Simulation summary

Within r²SCAN+rVV10, the reaction O-H* + Ru(cymene)(chd) → O-Ru(chd)(cymene·H)* (Ru(cymene)(chd) = (1,3-cyclohexadiene)(p-cymene)ruthenium) at a full inhibitor layer of acetic acid (bound by AcOH + OH* → C2H3O2* + H2O; 0.7 per nm²) on SiOCH, modeled as methylated amorphous SiO2 with 2.8 Si-CH3 and 1.4 OH per nm² (simulation cell cross-section 1.45 nm²) (remark: not checked against measurements; an unconfirmed saddle; one patch of a glass that a learned potential made; the slab may have a lower form) is found to have a transition-state energy (relative to the separated reactants) of 1.37 eV, an activation barrier (from the adsorbed state) of 2.13 eV and a shift of the transition-state energy by the inhibitor (inhibited less uninhibited surface, each at its best site) of 0.65 eV.